Simulation summary

r2SCAN+rVV10 predicts that the 2D heterostructure InOBr/SnS$_2$ has an interface binding energy of 10.3 meV/Å², an interlayer spacing of 3.46 Å and an interface dipole barrier of -0.0181 eV. r2SCAN+rVV10 predicts that the 2D heterostructure GeI$_2$/ZrS$_2$ has an interface binding energy of 11.8 meV/Å², an interlayer spacing of 3.52 Å and an interface dipole barrier of -0.122 eV. r2SCAN+rVV10 gives the 2D heterostructure AlOCl/PdSe$_2$ an interface binding energy of 10.6 meV/Å², an interlayer spacing of 3.34 Å and an interface dipole barrier of -0.119 eV. r2SCAN+rVV10 gives the 2D heterostructure InOCl/HfSe$_3$ an interface binding energy of 11.1 meV/Å², an interlayer spacing of 3.46 Å and an interface dipole barrier of -0.00433 eV. r2SCAN+rVV10 predicts that LaOCl on SnS has an interface binding energy of 12.8 meV/Å², an interlayer spacing of 3.36 Å and an interface dipole barrier of -0.130 eV. r2SCAN+rVV10 predicts that the 2D heterostructure BiTeBr/CdI$_2$ has an interface binding energy of 9.13 meV/Å², an interlayer spacing of 3.61 Å and an interface dipole barrier of 0.0330 eV. r2SCAN+rVV10 predicts that the 2D heterostructure Bi$_2$Te$_2$Se/HfNBr has an interface binding energy of 13.3 meV/Å², an interlayer spacing of 3.60 Å and an interface dipole barrier of 0.0944 eV. r2SCAN+rVV10 predicts that the 2D heterostructure Mo$_{0.25}$W$_{0.75}$Te$_2$/PtTe$_2$ has an interface binding energy of 15.7 meV/Å², an interlayer spacing of 3.83 Å and an interface dipole barrier of -0.112 eV. r2SCAN+rVV10 predicts that the 2D heterostructure SnO/WSTe has an interface binding energy of 13.3 meV/Å², an interlayer spacing of 4.06 Å and an interface dipole barrier of 0.0504 eV. r2SCAN+rVV10 predicts that the 2D heterostructure BiOCl/BiClTe has an interface binding energy of 10.7 meV/Å², an interlayer spacing of 3.49 Å and an interface dipole barrier of -0.0382 eV. r2SCAN+rVV10 predicts that ScOBr on MoTe2 has an interface binding energy of 11.9 meV/Å², an interlayer spacing of 3.73 Å and an interface dipole barrier of -0.0661 eV. r2SCAN+rVV10 gives PdS2 on WSeTe an interface binding energy of 16.9 meV/Å², an interlayer spacing of 3.52 Å and an interface dipole barrier of 0.0868 eV. r2SCAN+rVV10 predicts that the 2D heterostructure CaI$_2$/WSi$_2$N$_4$ has an interface binding energy of 12.5 meV/Å², an interlayer spacing of 3.55 Å and an interface dipole barrier of 0.0348 eV. r2SCAN+rVV10 gives CH on SnSe2 (remark: unreliable, as it has next to no gap) an interface binding energy of 13.1 meV/Å², an interlayer spacing of 2.81 Å and an interface dipole barrier of -0.561 eV. r2SCAN+rVV10 predicts that the 2D heterostructure SrFI/PtSe$_2$ has an interface binding energy of 10.8 meV/Å², an interlayer spacing of 3.67 Å and an interface dipole barrier of -0.134 eV. r2SCAN+rVV10 gives the 2D heterostructure YOI/GeI$_2$ an interface binding energy of 10.1 meV/Å², an interlayer spacing of 3.81 Å and an interface dipole barrier of -0.0159 eV.